antiperovskite Sc₃AlC, point defect Ga_{Al}, 25% Ga doping by DFT-PBEsol -> density of states within about 0.4 eV of the Fermi level 0.356 states/eV per atom
beta-tin silicon (I4₁/amd, tetragonal), neutral point defect v_{Si}, 32-site supercell by DFT-PBEsol -> density of states within about 0.4 eV of the Fermi level 0.368 states/eV per atom
ordered W₀.₇₅Mo₀.₂₅Si₂ (Cmmm, orthorhombic), neutral point defect v_{W} (site 2 of 2), 36-site supercell by DFT-PBE -> density of states within about 0.4 eV of the Fermi level 0.136 states/eV per atom
α-zirconium by DFT-PBE -> density of states within about 0.4 eV of the Fermi level 1.085 states/eV per atom